Simulation summary

HSE06 run on Sr2OTe [P4/nmm, No. 129], P = 4 GPa finished: energy at which optical absorption first reaches 10 per micrometre = 3.905 eV, reflectance at 589 nm = 15.41 %, optical constant n at 589 nm = 2.292, extinction coefficient at 589 nm = 0.000, optical constant n at 193 nm = 2.487, extinction coefficient at 193 nm = 1.310